First-principles data

crystal	case	functional	remark	pre-modification mean ICOHP of the Mo-Mo back bonds that survive, at surface Mo that becomes bonded to 1 added H [eV]	final-state average ICOHP of the unbroken back bonds to Mo of surface Mo atoms having 1 added H neighbours [eV]
clean Mo(110) surface after uptake of 1.2 H atoms/nm²	0.84 nm² supercell	r2SCAN+rVV10	from a provisional projection	-2.27	-2.16